Simulation summary

Mg<sub>5</sub>InAl<sub>9</sub>Te<sub>20</sub>(211) (I-4) was studied in r2SCAN+rVV10, where its surface energy equals 0.50 J/m².

Ca<sub>3</sub>GeI<sub>2</sub>(010) (C2/m) (sites: 1) was studied in the study of adsorption in the RPA (on RPBE's orbitals and r2SCAN+rVV10's structures), where its adsorption energy of CO in the RPA equals -1.57 eV.